formula & case & theory & remark & result \\
\hline
wurtzite-structure GaN containing 25 at.% magnesium and 8.33 at.% tungsten relative to total cations & zero external stress, random alloy modelled by one Ga32Mg12W4N48 SQS & r²SCAN & the same calculation in HSE06 missed its lab check & calculated energy gap (counting any defect levels) 0.85 eV \\
rutile TiO2 with 4 Zn for Ti and 8 Sb for Ti in 12 formula units & lowest arrangement found, stress-free, space group P42/mnm & r2SCAN+rVV10 & not checked against measurements & calculated energy gap 1.64 eV \\
polar orthorhombic ZrO2 (space group Pca2_1) with 3.12% of the cations replaced by Mg and 3.12% by Mo & stress-free, single Zr30MgMoO64 special quasirandom structure, collective polarization reversal through the nonpolar tetragonal intermediate & HSE06 on r2SCAN+rVV10 geometries & - & calculated energy gap (at the transition state) 3.44 eV \\
polar orthorhombic (Pca21) HfO2 with Gd on 6.25% of the cation sites and compensating vacancies on 1.56% of the O sites & (001) film at 0% biaxial strain, one quasi-random Hf30Gd2O63 cell, uniform polarization reversal with oxygen crossing the cation planes, through Pbcm & HSE06 on r2SCAN+rVV10 geometries & 4f levels left out & calculated energy gap (at the transition state) 4.88 eV \\
antipolar orthorhombic (Pbca) ZrO2 doped with 6.25 cat.% Ba, charge-compensated by oxygen vacancies on 3.12% of the O sites & epitaxially strained to the (111) plane of the polar phase at -2% biaxial strain, in its own lowest-energy orientation, single Zr30Ba2O62 SQS & HSE06 on r2SCAN+rVV10 geometries & not checked against measurements & calculated energy gap (counting any defect levels) 5.36 eV \\
2D heterojunction of monolayer PtSe2 and polar α-In2Se3-structured monolayer Al2Se3 & 1×1 PtSe2 on the octahedral side of a 1×1 polar layer, the latter strained to match with its dipole pointing away from the interface & HSE06 on r2SCAN+rVV10 geometries & not checked against measurements & calculated energy gap 1.26 eV \\
antipolar orthorhombic (Pbca) HfO2 doped with 6.25 cat.% Y, charge-compensated by oxygen vacancies on 1.56% of the O sites & epitaxially strained to the (111) plane of the polar phase at -3% biaxial strain, in its own lowest-energy orientation, single Hf30Y2O63 SQS & r²SCAN & not checked against measurements & calculated energy gap (counting any defect levels) 4.44 eV \\
GdScO3 perovskite & (110)-oriented film under -2% biaxial strain, Pnma phase & HSE06 on r2SCAN+rVV10 geometries & not checked against measurements; 4f levels left out & calculated energy gap 6.21 eV \\
polar Pca2₁ HfO2 containing Ba on 6.25% of cation sites together with compensating O-site vacancies on 3.12% of O sites & epitaxially strained to the (001) plane of the polar phase at 0% biaxial strain, in its own lowest-energy orientation, single Hf30Ba2O62 SQS & r²SCAN & not checked against measurements & calculated energy gap (counting any defect levels) 4.41 eV \\
ZrO2 with the monoclinic P21/c structure and dual cation substitution by Ca (3.12%) and Nb (6.25%) & zero external stress, random alloy modelled by one Zr29Nb2CaO64 SQS & HSE06 on r2SCAN+rVV10 geometries & not checked against measurements & calculated energy gap (counting any defect levels) 4.63 eV \\
thulium-doped Hf0.5Zr0.5O2, monoclinic P21/c polymorph, 6.25% cation-site substitution, 1.56% of O sites vacant as compensation & zero external stress, random alloy modelled by one Hf15Zr15Tm2O63 SQS & HSE06 & not checked against measurements; 4f levels left out & calculated energy gap (counting any defect levels) 5.29 eV \\
wurtzite GaN with Mg on 16.7% of the cation sites and Hf on 16.7% of the cation sites & (0001) film at 0% biaxial strain, one quasi-random Ga32Mg8Hf8N48 cell & HSE06 on r2SCAN+rVV10 geometries & this method missed its lab check & calculated energy gap (counting any defect levels) 2.90 eV \\